DFT results

crystal	system	method	remark	initial-state Ga 1s binding-energy shift (relative to its element's mean in the defect-free film) [eV]	initial-state Ga 1s binding-energy shift (relative to the same atom without the defect) [eV]
amorphous multicomponent oxide with In, Ga and Zn cations in a mole ratio of 2:3:1	Ga atom (bonded to 4 O; 3.55 Å from the defect) at an O vacancy with one H 6.0 Å away (charge -1; as H on metal; the missing O was bonded to 1 In and 2 Ga; the metals nearest to the vacant site are In at 2.0 Å, Zn at 2.3 Å, Ga at 2.5 Å, Ga at 3.0 Å and In at 3.1 Å)	r2SCAN meta-GGA	not checked against measurements; a learned potential made the glass; it may ionize in a larger cell; metals trap two of the electrons, and in HSE06 such forms are almost never as stable as charge +1; without the cell's charged background, about 0.2 eV higher per unit of positive charge; with the core hole its sign may differ	-0.14	-0.42
amorphous indium gallium oxide with an atomic In:Ga ratio of 1:5	Ga atom (with a share of the trapped electrons; neighbours O at 1.84, 1.90 and 1.91 Å; nearest metal Ga at 2.47 Å; 1.73 Å from the defect) at an O vacancy (charge 0; the missing O was bonded to 3 Ga; nearest metals Ga at 1.4 Å, Ga at 1.7 Å, Ga at 2.1 Å, Ga at 3.1 Å and Ga at 3.6 Å)	r2SCAN meta-GGA	not checked against measurements; a learned potential made the glass; with the core hole its sign may differ	0.03	-0.01
amorphous gallium zinc oxide with an atomic Ga:Zn ratio of 5:1	Ga atom (bonded to 5 O; 3.17 Å from the defect) at interstitial H (charge -1; as a hydroxyl; nearest metals Ga at 2.3 Å, Ga at 2.6 Å, Ga at 2.7 Å, Zn at 3.0 Å and Ga at 3.2 Å)	r2SCAN meta-GGA	not checked against measurements; a learned potential made the glass; metals trap two of the electrons; includes a lasting rearrangement of the glass; without the cell's charged background, about 0.2 eV higher per unit of positive charge; with the core hole its sign may differ	-0.23	-0.21
amorphous gallium zinc oxide with an atomic Ga:Zn ratio of 2:1	Ga atom (bonded to 4 O; 3.82 Å from the defect) at interstitial H (charge +1; as a hydroxyl; nearest metals Zn at 2.4 Å, Zn at 2.5 Å, Ga at 2.6 Å, Zn at 2.7 Å and Ga at 3.0 Å)	r2SCAN meta-GGA	not checked against measurements; a learned potential made the glass; includes a lasting rearrangement of the glass; without the cell's charged background, about 0.2 eV higher per unit of positive charge; with the core hole its sign may differ	-0.01	-0.17
amorphous Ga-Zn oxide (Ga:Zn = 1:1)	Ga atom (neighbours O at 1.81, 1.83 and 1.88 Å; H at 1.60 Å; nearest metal Zn at 2.89 Å; 1.53 Å from the defect) at an O vacancy holding two H (charge +2; as one H on metal and a hydroxyl; the missing O was bonded to 2 Ga and 1 Zn; nearest metals Ga at 1.5 Å, Zn at 2.4 Å, Ga at 2.5 Å, Zn at 3.1 Å and Zn at 3.3 Å)	r2SCAN meta-GGA	not checked against measurements; a learned potential made the glass; without the cell's charged background, about 0.2 eV higher per unit of positive charge; with the core hole its sign may differ	0.50	0.97
amorphous In-Ga-Zn oxide (In:Ga:Zn = 1:2:1)	Ga atom (neighbours O at 1.91, 1.95, 2.00 and 2.06 Å; H at 1.67 Å; nearest metal Zn at 2.90 Å; 1.67 Å from the defect) at an O vacancy holding two H (charge +2; as one H on metal and a hydroxyl; the missing O was bonded to 1 In, 1 Ga and 1 Zn; nearest metals Zn at 1.9 Å, Ga at 2.1 Å, In at 2.9 Å, Ga at 3.3 Å and Ga at 3.3 Å)	r2SCAN meta-GGA	not checked against measurements; a learned potential made the glass; without the cell's charged background, about 0.2 eV higher per unit of positive charge; with the core hole its sign may differ	0.44	0.17
amorphous In-Ga oxide (In:Ga = 1:1)	Ga atom (bonded to 4 O; to 5 O without the defect; 2.86 Å from the defect) at an O vacancy holding two H (charge +2; as one H on metal and a hydroxyl; the missing O was bonded to 3 Ga; nearest metals Ga at 1.9 Å, Ga at 2.0 Å, Ga at 2.4 Å, In at 3.3 Å and Ga at 3.3 Å)	r2SCAN meta-GGA	not checked against measurements; a learned potential made the glass; without the cell's charged background, about 0.2 eV higher per unit of positive charge; with the core hole its sign may differ	0.13	0.15
amorphous multicomponent oxide with In, Ga and Zn cations in a mole ratio of 1:4:1	Ga atom (bonded to 5 O; 3.32 Å from the defect) at interstitial H (charge -1; as a hydroxyl; nearest metals Ga at 2.4 Å, Zn at 2.5 Å, Ga at 2.8 Å, In at 2.8 Å and Zn at 3.0 Å)	r2SCAN meta-GGA	not checked against measurements; a learned potential made the glass; metals trap two of the electrons, and in HSE06 such forms are almost never as stable as charge +1; without the cell's charged background, about 0.2 eV higher per unit of positive charge; with the core hole its sign may differ	-0.11	0.00
amorphous indium gallium oxide with an atomic In:Ga ratio of 2:1	Ga atom (bonded to 5 O; to 4 O without the defect; 3.45 Å from the defect) at interstitial H (charge -1; as H on metal; nearest metals Ga at 1.6 Å, In at 2.1 Å, In at 2.6 Å, In at 3.2 Å and In at 3.5 Å)	r2SCAN meta-GGA	not checked against measurements; a learned potential made the glass; usually not the lowest form at this charge; without the cell's charged background, about 0.2 eV higher per unit of positive charge; with the core hole its sign may differ	-0.37	-0.19
amorphous multicomponent oxide with In, Ga and Zn cations in a mole ratio of 1:3:2	Ga atom (bonded to 4 O; 2.64 Å from the defect) at interstitial H (charge -1; as a hydroxyl; nearest metals Zn at 2.4 Å, Zn at 2.4 Å, Zn at 2.4 Å, Ga at 2.6 Å and In at 2.7 Å)	r2SCAN meta-GGA	not checked against measurements; a learned potential made the glass; metals trap two of the electrons, and in HSE06 such forms are almost never as stable as charge +1; includes a lasting rearrangement of the glass; without the cell's charged background, about 0.2 eV higher per unit of positive charge; with the core hole its sign may differ	-0.18	0.06
amorphous indium gallium oxide with an atomic In:Ga ratio of 1:2	Ga atom (bonded to 4 O; 2.56 Å from the defect) at an O vacancy (charge +2; the missing O was bonded to 3 Ga; nearest metals Ga at 2.2 Å, Ga at 2.6 Å, Ga at 2.6 Å, Ga at 3.1 Å and Ga at 3.2 Å)	r2SCAN meta-GGA	not checked against measurements; a learned potential made the glass; includes a lasting rearrangement of the glass; without the cell's charged background, about 0.2 eV higher per unit of positive charge; with the core hole its sign may differ	-0.18	0.14
amorphous multicomponent oxide with In, Ga and Zn cations in a mole ratio of 2:1:2	Ga atom (bonded to 4 O; 3.44 Å from the defect) at an O vacancy holding one H (charge +1; as H on metal; the missing O was bonded to 2 In and 1 Zn; nearest metals In at 2.1 Å, Zn at 2.5 Å, Zn at 2.6 Å, In at 2.7 Å and Zn at 3.2 Å)	r2SCAN meta-GGA	not checked against measurements; a learned potential made the glass; without the cell's charged background, about 0.2 eV higher per unit of positive charge; with the core hole its sign may differ	0.04	-0.05
amorphous In-Ga-Zn oxide (In:Ga:Zn = 1:1:2)	Ga atom (neighbours O at 1.90, 2.00, 2.03, 2.09 and 2.17 Å; H at 1.72 Å; nearest metal In at 2.93 Å; 1.72 Å from the defect) at interstitial H (charge -1; as H on metal; nearest metals Ga at 1.7 Å, Zn at 2.2 Å, In at 2.2 Å, Zn at 2.8 Å and In at 3.1 Å)	r2SCAN meta-GGA	not checked against measurements; a learned potential made the glass; usually not the lowest form at this charge; without the cell's charged background, about 0.2 eV higher per unit of positive charge; with the core hole its sign may differ	0.19	-0.23
Ga₂O₃ in the amorphous phase	Ga atom (bonded to 5 O; 2.42 Å from the defect) at interstitial H (charge -1; as a hydroxyl; nearest metals Ga at 2.4 Å, Ga at 2.4 Å, Ga at 2.9 Å, Ga at 3.3 Å and Ga at 3.4 Å)	r2SCAN meta-GGA	not checked against measurements; a learned potential made the glass; metals trap two of the electrons; includes a lasting rearrangement of the glass; without the cell's charged background, about 0.2 eV higher per unit of positive charge; with the core hole its sign may differ	0.12	0.19
amorphous multicomponent oxide with In, Ga and Zn cations in a mole ratio of 1:3:6	Ga atom (bonded to 4 O; 1.99 Å from the defect) at an O vacancy (charge +2; the missing O was bonded to 2 Ga and 1 Zn; nearest metals Ga at 1.6 Å, Ga at 2.0 Å, Zn at 2.4 Å, Ga at 3.3 Å and Zn at 3.3 Å)	r2SCAN meta-GGA	not checked against measurements; a learned potential made the glass; includes a lasting rearrangement of the glass; without the cell's charged background, about 0.2 eV higher per unit of positive charge; with the core hole its sign may differ	0.25	0.17
amorphous indium gallium oxide with an atomic In:Ga ratio of 3:1	Ga atom (bonded to 4 O; 3.20 Å from the defect) at two interstitial H from a split H2 (charge 0; as one H on metal and a hydroxyl; the metals nearest to either H are In at 1.9 Å, In at 2.4 Å, Ga at 2.4 Å, In at 2.5 Å and In at 2.9 Å)	r2SCAN meta-GGA	not checked against measurements; a learned potential made the glass; with the core hole its sign may differ	0.11	-0.06